SrNiCuSi (No. 187) by PET-OMat-S (machine-learned potential) → Hill-averaged shear modulus G$_H$ 32.29 GPa, Hill Young's modulus E$_H$ 84.04 GPa, single-crystal elastic constant C11 168.9 GPa, single-crystal elastic constant C12 60.78 GPa, single-crystal elastic constant C13 26.66 GPa, single-crystal elastic constant C33 100.7 GPa
HfIr$_2$In (No. 139) by DFT (r2SCAN) → volume 16.9 Å³ per atom
La$_2$CaAl (No. 99) by DFT (r2SCAN) → volume 33.2 Å³ per atom
VZrCN (I41md) by hybrid DFT (HSE06) → average DOS within approximately ±0.2 eV of the Fermi level 0.431 states/eV per atom
Ba$_2$In$_2$O$_5$ (No. 123) by SevenNet-l3i5 (machine-learned potential) → min. optical phonon freq. at Γ (imag. as negative) 15.19 1/cm
Al$_2$TeS$_4$ (No. 12) by rVV10 → computed bandgap energy 1.49 eV
MgAg2SiSe4 (I-4) by EV93 → average ε$_∞$ 6.120, static refractive index n(0) averaged over directions 2.474
ZrMoSe$_3$Te (No. 156) by r²SCAN+rVV10 → min. optical phonon freq. at Γ (imag. as negative) 28.21 1/cm
VMo$_4$ (No. 166) by MGGAC → average DOS within approximately ±0.2 eV of the Fermi level 0.516 states/eV per atom
Sn5GeSi3C (Cm), -3% biaxial strain in the (001) plane by PET-OMat-S (machine-learned potential) → min. optical phonon freq. at Γ (imag. as negative) 43.65 1/cm
GaAl$_2$B$_2$N$_5$ (No. 8) by r²SCAN+D3(BJ)-ATM (remark: without LO-TO splitting) → top zone-centre optical mode 1014 1/cm
CsKLi4LaAcAs4 (Cm) by TASK (remark: doubtful) → electron effective mass 0.58 m₀